## Rb2SiTe4 in P21/c
HSEsol results
calculated band gap: 2.36 eV

## tetragonal yttrium lead telluride (Y2PbTe) in I41/amd
r2SCAN+rVV10 results
formation energy per atom: -1.23 eV atom⁻¹

## CaSb2Te4 in R-3m
HSEsol results
volume per atom: 31.9 Å³/atom

## tetragonal Gd3Ag4Cd2 intermetallic in I4/mmm
r²SCAN results
volume per atom: 22.6 Å³/atom

## orthorhombic LuGa intermetallic in Cmcm
r²SCAN results
volume per atom: 22.1 Å³/atom

## B1 lead telluride
r2SCAN+rVV10 results
net magnetization: 0.00 μ_B/atom

## CuNbTe2 in P21/m
r2SCAN+rVV10 results
crystal density: 7.67 g/cm^3
E_compound − E_competing phases: 4 meV atom⁻¹
cohesive energy: 4.38 eV atom⁻¹
DOS at EF: 0.33 per eV per atom

## rhombohedral YMg2Fe9 intermetallic in R-3m
r²SCAN results
net magnetization: 1.84 μ_B/atom

## orthorhombic Rh6Ga5 intermetallic in Immm
r²SCAN results
G: 87 GPa
elastic modulus (E): 228 GPa

## rhombohedral InAl(BO3)2 in R-3
r²SCAN results
crystal density: 4.72 g/cm^3
E_compound − E_competing phases: -7 meV atom⁻¹
cohesive energy: 6.17 eV atom⁻¹

## cubic Sc4PdZn3 intermetallic in Im-3m, (211) surface
r²SCAN results
surface energy γ: 1.54 J/m²

## α-LiAlO2 in R-3m
QSGW with the vertex results
QP energy gap at the vertex-corrected QSGW level: 10.58 eV
vertex-corrected QSGW direct band gap: 10.68 eV